Simulation summary

| Crystal | Space group | System | Method | Remark | Specific surface energy [J/m²] |
|---|---|---|---|---|---|
| (001)-oriented Al4As4CdS surface | Cm, no. 8 | - | r²SCAN | may be polar | 0.78 |
| BaZn2Sb2 | Pnma | (012) surface | PBEsol | - | 0.55 |
| (114)-oriented BaBi2Cd surface | I4/mmm, no. 139 | - | r²SCAN | - | 0.50 |
| (111)-oriented Ca2Cl7Na3 surface | Cmc21, no. 36 | - | r²SCAN | perhaps lowered by a distortion | 0.30 |